Calculated properties

We ran HSE06 on r²SCAN geometries on a Ga atom (bonded to 4 O; 3.37 Å from the defect) at an O vacancy (charge 0; the missing O was bonded to 1 In, 2 Ga and 1 Zn; nearest metals Ga at 1.7 Å, Zn at 1.8 Å, In at 2.4 Å, Ga at 2.5 Å and Ga at 3.4 Å) in reduced-density amorphous InGaZnO4 (ρ = 5.53 g cm⁻³) (remark: such values missed their lab check; a learned potential made the glass; the sign means little, as η is near 1) and found that its C_Q(⁷¹Ga) is 9.9 MHz.